First-principles data

crystal; space group; method; formation energy per atom [eV per atom]
Pt6InAl; P4/mmm; r2SCAN meta-GGA; -0.58